Simulation summary

According to MACE-MPA-0 (machine-learned potential), Zn$_2$HfO$_4$ in Cmmm has an E$_f$ of -2.40 eV per atom.